{"formula": "cubic MoAl12 (001) surface", "sg": "Im-3", "case": "7.5 Å film", "xc": "DFT (PBEsol)", "density of states within about 0.2 eV of the Fermi level [states/eV per atom]": 0.392}
{"formula": "hexagonal TaP (11-20) surface", "sg": "P-6m2", "case": "11.6 Å film", "xc": "DFT-LDA", "density of states within about 0.2 eV of the Fermi level [states/eV per atom]": 0.485}
{"formula": "In2PAs", "case": "(11-20) film, about 10 Å thick ({110} on the underlying cubic axes), with Ga for the outermost In", "xc": "DFT (PBEsol)", "density of states within about 0.2 eV of the Fermi level [states/eV per atom]": 0.561}
{"formula": "tetragonal NbSiAs (100) surface", "sg": "P4/nmm", "case": "13.9 Å film", "xc": "DFT (PBEsol)", "density of states within about 0.2 eV of the Fermi level [states/eV per atom]": 0.378}
{"formula": "trigonal AgSb2AlSe5", "sg": "P3m1", "case": "sheet, 1 layer", "xc": "optB88-vdW", "density of states within about 0.2 eV of the Fermi level [states/eV per atom]": 0.229}
{"formula": "tetragonal MoGeSi (100) surface", "sg": "I4mm", "case": "9.8 Å film", "xc": "WC", "density of states within about 0.2 eV of the Fermi level [states/eV per atom]": 0.564}
{"formula": "tetragonal SrSnP (100) surface", "sg": "P4/nmm", "case": "4.3 Å film", "xc": "r2SCAN meta-GGA", "density of states within about 0.2 eV of the Fermi level [states/eV per atom]": 0.311}
{"formula": "α-Ti (0001) surface", "case": "18.6 Å film", "xc": "PW91", "density of states within about 0.2 eV of the Fermi level [states/eV per atom]": 1.404}
{"formula": "BaSrMg2", "case": "(010) film, about 8 Å thick (on the ordered crystal's own axes), with La for the outermost Ba", "xc": "DFT (PBEsol)", "density of states within about 0.2 eV of the Fermi level [states/eV per atom]": 1.138}
{"formula": "orthorhombic Mg2Cu (010) surface", "sg": "Fddd", "case": "6.7 Å film", "xc": "r2SCAN meta-GGA", "remark": "doubtful", "density of states within about 0.2 eV of the Fermi level [states/eV per atom]": 0.490}
{"formula": "monoclinic W3Ge2Si4 (010) surface", "sg": "C2/m", "case": "9.2 Å film", "xc": "DFT (PBE)", "density of states within about 0.2 eV of the Fermi level [states/eV per atom]": 0.509}
{"formula": "FeB-type MnB (001) surface", "sg": "Pnma", "case": "4.1 Å film", "xc": "DFT (PBEsol)", "remark": "doubtful", "density of states within about 0.2 eV of the Fermi level [states/eV per atom]": 0.427, "spin polarisation near the Fermi level [%]": 41.45, "largest spin moment on one atom [μB]": 2.526}